{"compound": "TlRhVLi", "space_group": "F4̄3m", "method": "DFT (PBEsol)", "elastic modulus C44 [GPa]": 49.50, "Voigt-Reuss-Hill Poisson ratio ν_VRH": 0.379, "polycrystalline longitudinal elastic wave velocity vl [km s⁻¹]": 4.329, "isotropic aggregate VS [km s⁻¹]": 1.914, "Debye temperature ΘD from the average sound velocity [K]": 261.2}